Calculated properties

Calculations on a GaZnRu2Sc4(11-20) slab (space group R-3m, no. 166) (4.6 Å thick) with DFT-PBEsol yield a work function Φ of 3.28 eV.

With DFT-HSE06, we obtain for an Al4MgSr(10-10) slab (space group P6/mmm, no. 191) (12.0 Å thick) (remark: doubtful) a density of electronic states g(E) within roughly 0.2 eV on either side of the Fermi level of 0.307 states/eV per atom.

With MACE-MPA-0 (machine-learned potential), we obtain for the Bi_Y defect (site 2 of 2) in SnY3Te2 (space group C2/m, no. 12) (1/15 substitution) a substitution energy of 2.45 eV.

Calculations on a MoScB2(010) slab (space group Amm2, no. 38) (8.1 Å thick) with DFT-r2SCAN yield a mean distance to the closest neighbouring atom of 2.052 Å, a slab thickness d between the centres of the outermost atoms of 6.774 Å and a shortest interatomic distance of 1.734 Å.

Calculations on the Va_N⁰ defect in ZrHf2N (space group Pnna, no. 52) (32 atoms per supercell) with DFT-HSE06 yield a density of electronic states g(E) within roughly 0.4 eV on either side of the Fermi level of 0.419 states/eV per atom.

Calculations on an Al3IrCa3Si2(10-10) slab (space group P-62m, no. 189) (11.8 Å thick) with DFT-PBEsol yield a density of electronic states g(E) within roughly 0.2 eV on either side of the Fermi level of 0.613 states/eV per atom.

Calculations on ordered In0.8Ga0.2As0.2Sb0.8 (space group Imm2, no. 44) with DFT-r2SCAN yield a length of lattice vector a of 4.516 Å, a unit-cell edge length b of 4.516 Å and a c of 31.91 Å.

Calculations on a neutral W vacancy (site 1 of 2) in W2TiSi2C5 (space group P3m1) (40-atom cell, from the pure elements) with DFT-HSE06 (remark: doubtful: it includes the strain energy of another functional's geometry) yield a ΔE_f of 2.02 eV.

With r2SCAN+rVV10, we obtain for a Mo3W4Ta4(110) slab (space group C2/m, no. 12) (8.9 Å thick) a surface energy of 3.68 J m-2.

Calculations on the Fe_Au defect in A15 AuV3 (1/8 substitution) with r2SCAN+rVV10 yield a substitution energy of -0.08 eV.

With DFT-PBEsol, we obtain for a (001)-oriented slab of SnPd2Ca (around 11 Å in thickness, indices relative to the ordered structure's axes) a density of electronic states g(E) within roughly 0.2 eV on either side of the Fermi level of 0.393 states/eV per atom.

Calculations on the Co_Ir defect in IrCuLaGe2 (space group I-4m2, no. 119) (1/5 substitution) with PBEsol+DMFT yield a largest paramagnetic-state d-shell local moment at long times of 1.008 Bohr magnetons and a max. instantaneous d moment of 1.589 Bohr magnetons.

With SevenNet-l3i5+D3(BJ) (machine-learned potential), we obtain for In substituting for Sr (4-fold site) in SrHfO3 (space group Cmcm) (1 in 8) a substitution energy of 4.89 eV.

Calculations on a (100)-oriented slab of Rh5Ta4 (film thickness ~8 Å, {110}-oriented with respect to the parent cubic axes, Co in place of the outermost Rh) with DFT-PBEsol yield a work function Φ of 4.19 eV.

Calculations on NbW (space group P4/nmm) with DFT-HSE06 yield a density of electronic states g(E) within roughly 0.4 eV on either side of the Fermi level of 0.575 states/eV per atom.

Calculations on AgInTe2 (silver indium telluride) (space group P-4m2, no. 115) with r2SCANh+SOC yield a computed maximum gap around the Fermi energy of 0.567 eV and a computed highest occupied to lowest unoccupied eigenvalue gap of 0.567 eV. Measurements on AgInTe2 (chalcopyrite, I-42d) find a band gap of 0.96 eV.

With DFT-HSE06, we obtain for the Va_Ga⁰ defect (site 5 of 5) in Al2Ga5P5As2 (space group Cm, no. 8) (28 atoms per supercell) a computed maximum gap around the Fermi energy of 1.649 eV and a computed highest occupied to lowest unoccupied eigenvalue gap of 0.000 eV.

Calculations on Y3Rh2Sn (space group P4/mmm) with DFT-PBEsol yield a density of electronic states g(E) within roughly 0.2 eV on either side of the Fermi level of 0.509 states/eV per atom.

Calculations on the Pb_Ir defect in L10 IrV (space group P4/mmm, no. 123) (1/16 substitution) with DFT-PBEsol yield a substitution energy of 2.14 eV.

Calculations on P substituting for O (6-fold site) in Sr6ZrO8 (space group Fm-3m) (6.25% P) with DFT-PBEsol yield a net spin magnetization integrated over the cell of 1 Bohr magnetons and a maximum atom-resolved spin moment of 0.256 Bohr magnetons.

Calculations on K4Au4Se7S (space group Imm2) with DFT-HSE06 yield a formation energy of -0.63 eV atom⁻¹.

With optB88-vdW, we obtain for a CdCs2AsH(100) slab (space group P2_1/m, no. 11) (7.2 Å thick) an ionization potential (IP) of 1.88 eV.

With DFT-HSE06, we obtain for the Sb_Te defect (8-fold site) in PbTl4Te3 (space group I4/mcm, no. 140) (1/12 substitution) (remark: doubtful: it includes the strain energy of another functional's geometry) a substitution energy of 1.53 eV.

Calculations on the As_Te defect (5-fold site) in Fr2Te3 (space group Cc, no. 9) (1/18 substitution) with DFT-PBEsol yield a net spin magnetization integrated over the cell of 1 Bohr magnetons and a maximum atom-resolved spin moment of 0.289 Bohr magnetons.